Simulation summary

* α-quartz silica, vacancy–hafnium complex (Va<sub>Si</sub>–Hf<sub>Si</sub>), charge 0, atom: O with 2 O at 1.44 to 1.48 Å and 1 Hf at 2.44 Å, part of the defect: r2SCAN ΔSCF (remark: such values missed their lab check; less sure, as charge may have moved towards the hole) O 1s core-electron binding energy shift (ΔCEBE) relative to the pristine lattice 3.84 eV, core-hole screening component of the oxygen 1s XPS chemical shift vs. the defect-free crystal -1.29 eV
* amorphous InGaZnO4 of low density (4.75 g/cm³), O atom (neighbours Ga at 1.92 Å (which has 3 O), Zn at 2.03 Å (4 O), In at 2.23 Å (5 O), In at 2.33 Å (5 O); 2.68 Å from the defect) at interstitial H (charge -1; as H on metal; nearest metals Ga at 1.6 Å, In at 2.2 Å, Zn at 3.5 Å, Zn at 3.8 Å and In at 4.0 Å): LAK ΔSCF on r2SCAN geometries (remark: not checked against measurements; a learned potential made the glass; usually not the lowest form at this charge; without the cell's charged background, about 0.2 eV higher per unit of positive charge) oxygen 1s core-level binding energy minus its mean value in the film without defects -0.03 eV
* SiO<sub>2</sub> film on the Si(110) substrate, O atom (bonded to 2 Si at 1.64 to 1.67 Å with an angle of 120°; 1.5 Å from the defect's centre; 0.2 Å into the Si from the interface) at a Si vacancy (charge -1; spin moment 1 μB; 1.0 Å into the Si from the interface) in a stack: PBEsol ΔSCF on HSE06 geometries (remark: atoms' shifts narrowly missed their lab check; one small model of the interface; the mean of any spin-split line; includes this model's interface dipole) ΔE<sub>B</sub>(O 1s) referenced to the average line position inside the a-SiO<sub>2</sub> layer without the defect -1.34 eV